First-principles data

| compound | system | functional | remark | result |
|---|---|---|---|---|
| wurtzite aluminum nitride | Ru incorporated on the Al sublattice, in the q = +1 charge state | r2SCAN meta-GGA | such values missed their lab check, which had only other elements | initial-state Al 2p core-level binding-energy shift relative to the perfect crystal, averaged over 3 atoms 3.0 Å from the defect center 0.55 eV; initial-state Al 2p core-level binding-energy shift relative to the perfect crystal, averaged over 7 atoms 3.2 Å from the defect center 0.50 eV; defect-induced change in the 2p binding energy of one aluminum atom 4.8 Å from the center of the defect (initial-state model, relative to the perfect crystal) 0.59 eV |
| bare (110) face of tungsten | reaction MoCl5 → MoCl5* (between the inhibitors) at a full inhibitor layer of butylamine (bound by BuNH2 → C4H10N* + ½ H2; 6.1 per nm²), less one molecule per cell,, 1.48 nm² slab cell, gas phase at 10 Pa | transition-state theory on r2SCAN+rVV10 | not checked against measurements; from a constrained structure, not a true saddle; the adsorbed precursor is ionized, so this holds only at about one per cell; the top may be a constrained point on the way into the layer; with estimated vibrations | log10 of net reaction events per site per second at 250 °C, disregarding competing reactions 4.1; log10 of net reaction events per site per second at 400 °C, disregarding competing reactions 4.1; log10 of net reaction events per site per second at 550 °C, disregarding competing reactions 4.0 |
| OH-terminated amorphous Al2O3 (7.2 OH nm⁻²) | GeCl4 adsorbed, A = 1.11 nm² per cell | rev-vdW-DF2//r2SCAN+rVV10 | not checked against measurements; includes a surface proton's move; one patch of a glass that a learned potential made; the slab has a lower form | molecular ΔE_ads (negative for binding) -0.71 eV |
| amorphous Si3N4 with 4.3 NH2 and 4.3 NH per nm² | reaction RuO4 → RuO4* (in which the surface's Si-N bond parts) at a full inhibitor layer of 2,2,6,6-tetramethyl-3,5-heptanedione (enol) (bound by Hthd + NH2* → C11H19O2* + NH3; 1.7 per nm²), 1.16 nm² cell, gas at 10 Pa | transition-state theory on HSE06-D3(BJ)//r2SCAN+rVV10 | not checked against measurements; a structure isn't fully relaxed; from a constrained structure, not a true saddle; its edge-sharing tetrahedra may be unusually reactive; its electronic state is in doubt; one patch of a glass that a learned potential made; other bonds change too; the final products' energy is unknown; the slab has a lower form; with estimated vibrations | log10 of net reaction events per site per second at 150 °C, disregarding competing reactions -25.7; log10 of net reaction events per site per second at 250 °C, disregarding competing reactions -20.6; log10 of net reaction events per site per second at 350 °C, disregarding competing reactions -17.1 |
| amorphous HfO2 with 6.7 OH per nm² | reaction C3H9Si* + H2O → C3H10OSi + H* at a full inhibitor layer of (diethylamino)trimethylsilane (bound by SiMe3(NEt2) + H* → SiC3H9* + C4H11N; 2.5 per nm²), 1.19 nm² cell, gas at 10 Pa | transition-state theory on HSE06-D3(BJ)//r2SCAN+rVV10 | r2SCAN+rVV10 missed its lab check on layers' densities and losses; one patch of a glass that a learned potential made; the loss may only thin the layer; with estimated vibrations | log10 of net reaction events per site per second at 150 °C, disregarding competing reactions -14.6; log10 of net reaction events per site per second at 250 °C, disregarding competing reactions -11.7; log10 of net reaction events per site per second at 350 °C, disregarding competing reactions -9.7; log10 of net reaction events per site per second at 450 °C, disregarding competing reactions -8.3 |
| Pca2₁ ZrO2 with 6.25% La on cation sites, compensated by vacancies on 1.56% of O sites | one Zr30La2O63 quasi-random supercell as a single-domain (111) film, equibiaxial strain of +2%, Voigt axes set with 1 on the long axis and 3 on the polarization vector counted from the fluorite structure | r2SCAN+rVV10 | not checked against measurements | stiffness tensor element c11 264 GPa; stiffness tensor element c22 332 GPa; stiffness tensor element c33 340 GPa; stiffness tensor element c23 106 GPa; stiffness tensor element c13 74 GPa; stiffness tensor element c12 89 GPa |
| reaction In(O2CH)3(g) + e⁻ → In(O2CH)2⁻(g) + O2CH(g) | - | r2SCAN-D4//ωB97X-D3(BJ) | not checked against measurements | reaction threshold energy from thermochemistry at 0 K 1.12 eV |
| Ta(HBr)NBr* → TaNBr* + HBr* on the N-terminated ε-TaN(10-11) surface | - | rev-vdW-DF2 | this method missed its lab check | reaction barrier measured from the adsorbed reactant 0.24 eV |